| compound | space group | system | method | remark | result |
|---|---|---|---|---|---|
| KYS2 | R-3m, rhombohedral | (0001) slab, alternate slab termination | DFT (r2SCAN) | may be polar | surface formation energy 1.35 J/m² |
| SrBe2Si2O7 | Pmn21, orthorhombic | (1 1 0) slab | DFT (r2SCAN) | - | surface formation energy 0.99 J/m² |
| InSnF7 | P-1, triclinic | - | r2SCAN+rVV10 | - | volume per atom 12.8 Å^3/atom |
| SrLa2Ir3Sn3 | Amm2 | (031) surface | DFT (PBE) | - | surface formation energy 1.00 J/m² |
| rock-salt VH | Fm-3m | (210) surface | r2SCAN+rVV10 | - | vacuum work function 3.79 eV |
| LaSnTe3 | P21/c, monoclinic | - | DFT (PBEsol) | - | volume per atom 30.6 Å^3/atom |
| Y3Cu2Al7 | R-3m, rhombohedral | - | DFT (r2SCAN) | - | net magnetic moment μ 0.00 μ_B/atom |
| ThAlCN | Cmcm, orthorhombic | - | r2SCAN+rVV10 | - | mass per unit volume 8.61 g cm⁻³; E_coh 6.71 eV/atom; DOS at E_F 0.074 per eV per atom |